DFT results

Task: estimate the HISS result for the C-on-Si substitutional center near the interface of SiO₂ with the polar basal planes of 4H-SiC (interface 2 (SiO₂ on the carbon face, (0001̄), of 4H-SiC), 3.8 Å into the 4H-SiC) (remark: one site in one model; one charge is only metastable; its depth differs with its charge; the same calculation in HSE06 missed its lab check).
Answer: ε(+1/0) − E_VBM, 4H-SiC -0.01 eV